Calculated properties

## MnCr2WO8 (Cmmm), neutral Cr vacancy, 24-atom cell, from the pure elements
r2SCAN meta-GGA results
remark: not the ground state; doubtful
formation energy: 6.97 eV

## La3RhAl3Ge2 (P-62m)
DFT (PBEsol) results
lowest Γ-point phonon frequency excluding acoustic modes (imaginary reported as negative): 86.47 cm⁻¹

## AlB2-type ZrB$_2$, point defect Nb$_\text{Zr}$, 1 of 8 replaced
rev-vdW-DF2 results
remark: doubtful: it includes the strain energy of another functional's geometry
substitution energy E$_{sub}$: 0.91 eV

## AlZrTaO$_6$ (No. 102)
DFT (PBEsol) results
remark: without LO-TO splitting
highest-frequency Γ mode without LO–TO splitting: 827 cm⁻¹

## Rh$_2$B (No. 58), (0 0 1) surface, 7.9 Å thick film
rev-vdW-DF2 results
remark: doubtful: it includes the strain energy of another functional's geometry
surface energy: 2.84 J m-2

## KCuS (No. 62), (0 0 1) surface, 12.4 Å thick film
PBEsol+D3 results
CBM depth below vacuum: 2.07 eV

## SrLa$_3$Zn$_2$ (No. 123)
DFT (PBEsol) results
lowest Γ-point phonon frequency excluding acoustic modes (imaginary reported as negative): 52.29 cm⁻¹

## In$_5$GaSb$_6$ (No. 1), point defect V$_\text{Sb}^{×}$ (site 3 of 3), pure-element reservoirs, 36-atom supercell
DFT-LDA results
remark: doubtful: it includes the strain energy of another functional's geometry
formation energy: 2.83 eV

## VPt$_3$Se$_5$Te$_3$ (No. 156), point defect In$_\text{Pt}$ (site 3 of 3), 1 of 9 replaced
r²SCAN+D3(BJ) results
near-Fermi-level density of states (DOS, window half-width ≈ 0.4 eV): 0.416 states/eV per atom
spin polarization ratio near the Fermi energy: 37.71 %
total spin magnetic moment of the cell: 4.549 μ_B
maximum local spin moment: 1.901 μ_B

## InSe (No. 59), point defect Sn$_\text{In}$ (6-fold site), 1 of 12 replaced
DFT-LDA results
substitution energy E$_{sub}$: 0.20 eV

## TaW$_2$Mo$_8$ (No. 12)
r2SCAN meta-GGA results
near-Fermi-level density of states (DOS, window half-width ≈ 0.4 eV): 0.505 states/eV per atom

## chalcopyrite-type CuPN$_2$, point defect W$_\text{Cu}$, 1 of 8 replaced
HSE06 hybrid DFT results
calculated energy separation between the highest filled and lowest empty states: 0.000 eV

## In$_4$Ga$_2$Te$_3$Se$_3$ (No. 8), 2D sheet, 2 monolayers
r²SCAN+rVV10 results
remark: doubtful
CBM depth below vacuum: 4.07 eV

## SnSi5C3Ge3 (Pmm2), neutral Sn-on-Si antisite (site 4 of 5), 48-atom cell
SG4 results
near-Fermi-level density of states (DOS, window half-width ≈ 0.4 eV): 0.128 states/eV per atom

## RbIO$_2$F$_2$ (No. 29), point defect V$_\text{F}^{×}$ (3-fold site), supercell size: 24 atoms
HSE06 hybrid DFT results
avg. 1NN radial relaxation around the defect (+ outward, − inward): 0.022 Å
maximum displacement of a host atom from its unrelaxed position: 0.539 Å

## Ag$_2$SeO$_4$ (No. 70), (0 0 1) surface, 9.4 Å thick film
HSE06 hybrid DFT results
surface energy: 0.29 J m-2

## ZrNb$_2$N (No. 129), (1 0 0) surface, 9.8 Å thick film
HISS results
near-Fermi-level density of states (DOS, window half-width ≈ 0.2 eV): 0.510 states/eV per atom

## Nb2Sn3S6Se4 (P1), In substituting for Sn (next to 4 S and 2 Se), 1 in 6
SevenNet-l3i5+D3(BJ) (machine-learned potential) results
substitution energy E$_{sub}$: -0.19 eV

## Ba$_2$SrPbO$_5$ (No. 111)
MACE-MPA-0 (machine-learned potential) results
mean atomic volume: 20.9 Å³/atom

## Sc$_4$FeBi (No. 15), (0 1 0) surface, 12.4 Å thick film
DFT (PBEsol) results
near-Fermi-level density of states (DOS, window half-width ≈ 0.2 eV): 1.106 states/eV per atom

## V$_3$Co$_7$ (No. 12)
DFT (PBEsol) results
near-Fermi-level density of states (DOS, window half-width ≈ 0.2 eV): 0.956 states/eV per atom

## Ti$_3$AlC (No. 166), point defect Tl$_\text{Al}$, 1 of 7 replaced
DFT (PBEsol) results
near-Fermi-level density of states (DOS, window half-width ≈ 0.4 eV): 0.675 states/eV per atom

## Bi$_2$Sn$_3$As$_6$ (No. 8), point defect Al$_\text{Sn}$ (site 1 of 3), 1 of 9 replaced
DFT-LDA results
near-Fermi-level density of states (DOS, window half-width ≈ 0.4 eV): 0.288 states/eV per atom

## Lu4Rh7Ge6 (Im-3m), neutral Lu interstitial, 34-atom cell, from the pure elements
r2SCAN meta-GGA results
remark: doubtful
formation energy: 4.09 eV